{"compound": "orthorhombic K₂ZrO₃", "space_group": "Pnma, No. 62", "system": "conduction electrons", "method": "r2SCAN with spin–orbit coupling", "Seebeck coefficient at 300 K and a carrier concentration of 1e+18 cm⁻³ [μV/K]": -414, "Seebeck coefficient at 300 K and a carrier concentration of 1e+19 cm⁻³ [μV/K]": -223, "Seebeck coefficient at 300 K and a carrier concentration of 1e+20 cm⁻³ [μV/K]": -74}
{"compound": "orthorhombic Mg₂InSbN₄", "space_group": "Pmn2₁, No. 31", "system": "holes", "method": "r2SCAN with spin–orbit coupling", "Seebeck coefficient at 300 K and a carrier concentration of 1e+18 cm⁻³ [μV/K]": 586, "Seebeck coefficient at 300 K and a carrier concentration of 1e+19 cm⁻³ [μV/K]": 391, "Seebeck coefficient at 300 K and a carrier concentration of 1e+20 cm⁻³ [μV/K]": 219, "Seebeck coefficient at 300 K and a carrier concentration of 1e+21 cm⁻³ [μV/K]": 111}
{"compound": "Cd(CH4N2S)2(SCN)2", "space_group": "P-1", "system": "holes", "method": "r2SCAN with spin–orbit coupling", "remark": "The holes are so heavy that they may hop rather than move in bands, which the calculation assumes", "Seebeck coefficient at 300 K and a carrier concentration of 1e+18 cm⁻³ [μV/K]": 776, "Seebeck coefficient at 300 K and a carrier concentration of 1e+19 cm⁻³ [μV/K]": 577, "Seebeck coefficient at 300 K and a carrier concentration of 1e+20 cm⁻³ [μV/K]": 379, "Seebeck coefficient at 300 K and a carrier concentration of 1e+21 cm⁻³ [μV/K]": 185}
{"compound": "trigonal CaTiWO₆", "space_group": "P3̄1c, No. 163", "system": "conduction electrons", "method": "r2SCAN with spin–orbit coupling", "remark": "The electrons are so heavy that they may hop rather than move in bands, which the calculation assumes", "Seebeck coefficient at 300 K and a carrier concentration of 1e+18 cm⁻³ [μV/K]": -826, "Seebeck coefficient at 300 K and a carrier concentration of 1e+19 cm⁻³ [μV/K]": -628, "Seebeck coefficient at 300 K and a carrier concentration of 1e+20 cm⁻³ [μV/K]": -430, "Seebeck coefficient at 300 K and a carrier concentration of 1e+21 cm⁻³ [μV/K]": -242}